Calculated properties

| crystal | space group | experiment | method | calculated band gap [eV] |
|---|---|---|---|---|
| BaBiO3 | P21/c | - | DFT-HSE06 | 0.99 |
| rhombohedral ordered GeTe0.5Se0.5 | R3m, #160 | - | HSEsol | 0.68 |
| monoclinic CsTiNbVW8Si22N44 | Pm, #6 | - | DFT-r2SCAN | 0.10 |
| rhombohedral Al6C3N2 | R-3m, #166 | - | DFT-HSE06 | 0.44 |
| orthorhombic Rb2ZnO2 | Ibam, #72 | - | DFT-HSE06 | 3.57 |
| trigonal GdAl34BN36 | P3m1, #156 | - | DFT-HSE06 | 4.49 |
| cubic ReMn3Co8Ge4 | Pm-3m, #221 | - | DFT-r2SCAN | 0.00 |
| tetragonal RbGaF3 | P4/nmm, #129 | - | DD-r2SCANH with spin-orbit coupling | 7.05 |
| PbTi3O7 | P21/m | - | DD-r2SCANH with spin-orbit coupling | 3.66 |
| monoclinic Na2HgSiO4 | Pc, #7 | - | DFT-HSE06 | 3.11 |
| monoclinic Tl2MoO6 | P2/c, #13 | - | DFT-r2SCAN | 1.73 |
| hexagonal La4AlN3 | P63/mmc, #194 | - | DFT-r2SCAN | 0.00 |
| o'-P2O5 | Pnma, #62 | P2O5 (amorphous): optical gap = 8.6 eV (UV absorption edge) | GW (G0W0 from r2SCAN) | 9.36 |
| orthorhombic Cs2CdTe2 | Ibam, #72 | - | r2SCAN+rVV10 | 2.45 |
| Na4MoO4Te | P-42m | - | DFT-HSE06 | 2.99 |
| TaSe3 | P21/m | band gap = 0 eV (a metal, no gap) | optB86b-vdW | 0.00 |